- the gas-phase dissociative electron attachment e⁻ + WCl5(OEt) → WCl5⁻ + OEt: B2GP-PLYP-D3(BJ)//ωB97X-D3(BJ) (remark: not checked against measurements; a structure keeps a stray imaginary mode) thermochemical threshold energy at 0 K -0.14 eV
- e + TaOCl → Cl + TaO+ + 2e (dissociative ionization, gas phase): PBE0-D3(BJ)//ωB97X-D3(BJ) (remark: not checked against measurements; a ground state's spin is unsure; lacks the spin-orbit correction) thermochemical threshold energy at 0 K 12.41 eV
- dissociative ionization of gaseous SnCl2Br2 into SnClBr2 + Cl⁺ + 2 e⁻ by electron impact: PBE0-D3(BJ)//ωB97X-D3(BJ) (remark: not checked against measurements) thermochemical threshold energy at 0 K 16.40 eV
- gas-phase dissociative electron attachment e⁻ + InH2Me → InH2 + CH3⁻: PBE0-D3(BJ)//ωB97X-D3(BJ) (remark: not checked against measurements) thermochemical threshold energy at 0 K 2.70 eV
- the gas-phase dissociative ionization e⁻ + SiMeI → SiMe⁺ + I + 2 e⁻: B2GP-PLYP-D3(BJ)//ωB97X-D3(BJ) (remark: not checked against measurements) thermochemical threshold energy at 0 K 10.02 eV
- dissociative ionization of gaseous TaCl3I into TaCl2I + Cl⁺ + 2 e⁻ by electron impact: B2GP-PLYP-D3(BJ)//ωB97X-D3(BJ) (remark: not checked against measurements; a ground state's spin is unsure) thermochemical threshold energy at 0 K 17.41 eV
- gas-phase dissociative ionization e⁻ + CuCl(NCMe) → CuCl⁺ + MeCN + 2 e⁻, NCMe: acetonitrile: ωB97M-V//ωB97X-D3(BJ) (remark: not checked against measurements) thermochemical threshold energy at 0 K 11.73 eV
- gas-phase dissociative electron attachment e⁻ + Si(OMe)2(OtBu) → Si(OMe)(OtBu) + OCH3⁻: ωB97M-V//ωB97X-D3(BJ) (remark: not checked against measurements) thermochemical threshold energy at 0 K 1.18 eV
- the gas-phase dissociative electron attachment e⁻ + CF2ClBr → CFClBr⁻ + F: CCSD(T)//ωB97X-D3(BJ) (remark: not checked against measurements) thermochemical threshold energy at 0 K 2.62 eV
- the gas-phase dissociative ionization e⁻ + AlBr3(CO) → AlBr3 + CO⁺ + 2 e⁻: r2SCAN-D4//ωB97X-D3(BJ) (remark: not checked against measurements) thermochemical threshold energy at 0 K 14.39 eV
- gas-phase dissociative electron attachment e⁻ + SiH3(iPr) → SiH3⁻ + iPr: r2SCAN-D4//ωB97X-D3(BJ) (remark: not checked against measurements) thermochemical threshold energy at 0 K 1.78 eV
- the gas-phase dissociative electron attachment e⁻ + Ge(tBu)Cl3 → Ge(tBu)Cl2 + Cl⁻: PBE0-D3(BJ)//ωB97X-D3(BJ) (remark: not checked against measurements) thermochemical threshold energy at 0 K 0.42 eV
- gas-phase ion-pair formation e⁻ + IrCp(N2) → IrCp⁻ + N2⁺ + e⁻: B2GP-PLYP-D3(BJ)//ωB97X-D3(BJ) (remark: not checked against measurements) thermochemical threshold energy at 0 K 16.07 eV
- gas-phase dissociative electron attachment e⁻ + CoCp(C2H4)2 → CoCp(C2H4)⁻ + C2H4: ωB97M-V//ωB97X-D3(BJ) (remark: not checked against measurements; the double hybrid and the other functionals disagree) thermochemical threshold energy at 0 K -0.09 eV
- gas-phase dissociative electron attachment e⁻ + BMe2(NHtBu) → BMe(NHtBu)⁻ + CH3: r2SCAN-D4//ωB97X-D3(BJ) (remark: not checked against measurements) thermochemical threshold energy at 0 K 4.01 eV
- the gas-phase dissociative ionization e⁻ + GaMeBr2 → GaBr2 + CH3⁺ + 2 e⁻: B2GP-PLYP-D3(BJ)//ωB97X-D3(BJ) (remark: not checked against measurements) thermochemical threshold energy at 0 K 12.83 eV
- gas-phase dissociative ionization e⁻ + SnMeBr3 → SnBr3⁺ + CH3 + 2 e⁻: CCSD(T)//ωB97X-D3(BJ) (remark: not checked against measurements) thermochemical threshold energy at 0 K 11.04 eV
- the gas-phase dissociative electron attachment e⁻ + Cr(PF3)3 → Cr(PF3)2 + PF3⁻: ωB97M-V//ωB97X-D3(BJ) (remark: not checked against measurements; a ground state's spin is unsure) thermochemical threshold energy at 0 K 1.31 eV
- the gas-phase dissociative electron attachment e⁻ + SnFCl2 → SnCl2 + F⁻: PBE0-D3(BJ)//ωB97X-D3(BJ) (remark: not checked against measurements) thermochemical threshold energy at 0 K -0.38 eV
- the gas-phase dissociative ionization e⁻ + HfMeF → HfF⁺ + CH3 + 2 e⁻: ωB97M-V//ωB97X-D3(BJ) (remark: not checked against measurements; the spin-orbit correction may lower a closed shell slightly too much; spin-contaminated) thermochemical threshold energy at 0 K 10.06 eV
- the gas-phase dissociative electron attachment e⁻ + C(OH) → C + OH⁻: r2SCAN-D4//ωB97X-D3(BJ) (remark: not checked against measurements) thermochemical threshold energy at 0 K 3.95 eV
- electron-induced ion-pair dissociation of gaseous Si(SiH3)Cl3 into SiH3⁺ and SiCl3⁻: CCSD(T)//ωB97X-D3(BJ) (remark: not checked against measurements) thermochemical threshold energy at 0 K 8.51 eV
- gas-phase dissociative ionization e⁻ + InMe(AsH3) → InMe + AsH3⁺ + 2 e⁻: B2GP-PLYP-D3(BJ)//ωB97X-D3(BJ) (remark: not checked against measurements) thermochemical threshold energy at 0 K 9.82 eV
- gas-phase SiH3⁺ formation via e⁻ + Al(SiH3)3 → Al(SiH3)2 + SiH3⁺ + 2e⁻: CCSD(T)//ωB97X-D3(BJ) (remark: not checked against measurements) thermochemical threshold energy at 0 K 10.97 eV